Calculated properties

orthorhombic Bi1 S3 Sb1 (No. 62)
functional: PBE+D3(BJ)
unit cell dimension a: 11.07 Å
lattice parameter b: 3.916 Å
lattice parameter c: 11.01 Å
density: 5.941 g cm⁻³
mean NN distance: 2.604 Å
average layer spacing d_avg: 5.533 Å

Na6ZnSe4 (P63mc), Cl substituting for Se (7-fold site), 1 in 16
functional: PBEsol
unit cell dimension a: 9.332 Å
lattice parameter c: 7.103 Å
mean nearest-neighbor distance dNN of the dopant site: 2.884 Å
volume change per atom: 1.322 %